Within r2SCAN+rVV10, layered hexagonal Al$_{0.75}$Sc$_{0.25}$N (flatness imposed) with an As content of 4.17% on the anion sublattice (σ = 0, single SQS configuration, Al$_{36}$Sc$_{12}$N$_{46}$As$_{2}$) is found to have a mean Bader charge on Al atoms of 2.50 e, a mean Bader charge on Sc atoms of 1.86 e, a mean Bader charge on N atoms of -2.36 e and a mean Bader charge on As atoms of -2.08 e.

Within r2SCAN+rVV10, antipolar orthorhombic (Pbca) ZrO2 with Al on 12.5% of the cation sites and compensating vacancies on 3.12% of the O sites, with the dopants filling adjacent cation planes in turn, normal to the polar phase's a axis (no external stress, supercell composition Zr$_{28}$Al$_{4}$O$_{62}$) is found to have a mean Bader charge on Al atoms of 2.59 e, a mean Bader charge on Zr atoms of 2.69 e and a mean Bader charge on O atoms of -1.38 e.

Within r2SCAN+rVV10, layered hexagonal (held flat) Al0.75Sc0.25N with Ca on 8.33% of the cation sites and Ti on 8.33% of the cation sites (stress-free, one quasi-random Al28Sc12Ti4Ca4N48 cell) is found to have a mean Bader charge on Al atoms of 2.50 e, a mean Bader charge on Ti atoms of 2.06 e, a mean Bader charge on Sc atoms of 1.88 e, a mean Bader charge on Ca atoms of 1.39 e and a mean Bader charge on N atoms of -2.22 e.

Within r2SCAN+rVV10, zinc blende AlN co-doped with 12.5% Sr and 12.5% Sn on the cation sites (σ = 0, single SQS configuration, Al$_{36}$Sr$_{6}$Sn$_{6}$N$_{48}$) is found to have a mean Bader charge on Al atoms of 2.48 e, a mean Bader charge on Sn atoms of 1.95 e, a mean Bader charge on Sr atoms of 1.41 e and a mean Bader charge on N atoms of -2.28 e.

non-polar orthorhombic (Pbcn) HfO2 with Al on 3.12% of the cation sites, Y on 3.12% of the cation sites and compensating vacancies on 1.56% of the O sites (stress-free, one quasi-random Hf30AlYO63 cell) was studied in r2SCAN+rVV10, where its mean Bader charge on Al atoms equals 2.58 e, its mean Bader charge on Hf atoms equals 2.73 e, its mean Bader charge on Y atoms equals 2.26 e and its mean Bader charge on O atoms equals -1.38 e.

rock salt AlN with Sb on 8.33% of the cation sites (stress-free, one quasi-random Al44Sb4N48 cell) was studied in r2SCAN+rVV10, where its mean Bader charge on Al atoms equals 2.53 e, its mean Bader charge on Sb atoms equals 1.67 e and its mean Bader charge on N atoms equals -2.46 e.

layered hexagonal Al$_{0.75}$Sc$_{0.25}$N (flatness imposed) with an As content of 2.08% on the anion sublattice (σ = 0, single SQS configuration, Al$_{36}$Sc$_{12}$N$_{47}$As) was studied in r2SCAN+rVV10, where its mean Bader charge on Al atoms equals 2.51 e, its mean Bader charge on Sc atoms equals 1.87 e, its mean Bader charge on N atoms equals -2.36 e and its mean Bader charge on As atoms equals -2.09 e.

Within r2SCAN+rVV10, zinc blende AlN co-doped with 4.17% Sr and 4.17% Si on the cation sites (σ = 0, single SQS configuration, Al$_{44}$Sr$_{2}$Si$_{2}$N$_{48}$) is found to have a mean Bader charge on Al atoms of 2.49 e, a mean Bader charge on Si atoms of 3.13 e, a mean Bader charge on Sr atoms of 1.37 e and a mean Bader charge on N atoms of -2.47 e.